First-principles data

Task: estimate the hybrid DFT (HSE06) result for Cu5Ag in #123 (uniaxial strain ∥ [110]: +1.5%) (remark: without LO-TO splitting).
Answer: top optical phonon 222 cm-1

Task: estimate the PET-MAD-S 1.6 (machine-learned potential) result for InLa7 in #225 ([110] axis strained by +4.5%, remaining dimensions unchanged) (remark: without LO-TO splitting).
Answer: top optical phonon 82 cm-1